Calculated properties

| Crystal | Case | Functional | Remark | Segregation energy from the same sort of site in bulk Al3Sc (negative if bound) at the most stable site [eV] |
|---|---|---|---|---|
| Ti substituting for Sc at the Σ5 (210)[001] symmetric tilt grain boundary in L12 Al3Sc | GB solute coverage = 0.89 atoms nm⁻² | RPBE | not checked against measurements | -0.05 |